Calculations on Ag3F8 in P21/c with DFT (r2SCAN) yield a ΔE_f of -1.22 eV/atom. With DFT (r2SCAN), we obtain for Al4SnO7 in Pmn21 a ΔE_f of -2.88 eV/atom. Calculations on a random alloy of Hf3Ge0.5Si1.5 in P4/mbm with DFT (r2SCAN) yield a ΔE_f of -0.82 eV/atom. With r2SCAN+rVV10, we obtain for a disordered solid solution of Nb0.25W0.75S2 in R3m a ΔE_f of -0.99 eV/atom.